Calculated properties

Within DFT-HSE06, Zr5O6S4 (I4/mmm) is found to have a net magnetization of 0.00 μ_B/atom.